{"compound": "YPt2In", "system": "(010) film, about 9 Å thick (on the ordered crystal's own axes)", "method": "DFT (LDA)", "calculated band-gap energy [eV]": 0.00}